DFT results

orthorhombic BeHF (I212121, No. 24) | DFT-r2SCAN (remark: doubtful: two programs disagree under PBEsol) | cell parameter a: 4.058 Å
rhombohedral Al2Y2Se (R-3m, No. 166) | HSE12 | calculated band gap: 0.00 eV
trigonal GeSi2 (P-3m1, No. 164), at 1.5 GPa | DFT-PBEsol | frequency of the lowest Γ-point optical mode (negative values denote imaginary frequencies): 72.25 cm^-1 | mean κ_lat (T = 300 K): 66.97 W/mK | in-plane (⊥ c) lattice thermal conductivity at 300 K: 72.54 W/mK | c-axis κ_lat at 300 K: 55.85 W/mK | mean phonon thermal conductivity κ_ph at 300 K, excluding phonon-isotope scattering: 76.40 W/mK
orthorhombic ScSi2 (Cmcm, No. 63) | HSE12s+SOC | calculated band gap: 0.00 eV
triclinic Sn2CdZnP3As (P1, No. 1), +2% (001) biaxial strain, out-of-plane dimension fixed | DFT-r2SCAN | strain energy per atom: 8.643 meV atom⁻¹ | average in-plane stress (σ_xx + σ_yy)/2 (tensile > 0): 2.678 GPa
monoclinic Ga2HgS2Se2 (C2, No. 5), applied [100]–[010] shear of +4.5% | DFT-PBEsol (remark: doubtful) | ε_s: 12.6
orthorhombic AlGa3As3N (Pmm2, No. 25), same cell size and shape as Ga3AlP3N | DFT-r2SCAN | N(E) within ~0.2 eV of E_F: 0.026 states/eV per atom
cubic Cr7Ge (Pm-3, No. 200) | r2SCAN+SOC | N(E) within ~0.2 eV of E_F: 0.760 states/eV per atom